Computed values

At the r²SCAN level, an O atom (bonded to 2 Ga and 2 Zn; 3.13 Å from the defect) at interstitial H (charge +1; as a hydroxyl; nearest metals In at 2.5 Å, Ga at 2.5 Å, Zn at 2.5 Å, In at 2.5 Å and In at 3.0 Å) in non-crystalline InGaZnO4 (remark: such values missed their lab check; a learned potential made the glass) shows a ¹⁷O quadrupole coupling constant (C_Q) of 2.14 MHz and a quadrupole asymmetry parameter η of 0.40.